First-principles data

PrCuCd (space group P-62m), (11-21) surface, ending in 2 Cu over 2 Pr by r2SCAN → work function 3.16 eV